* In3ScO6 in R3, same cell size and shape as In3AlO6: RPBE mean electron mass 0.29 m_e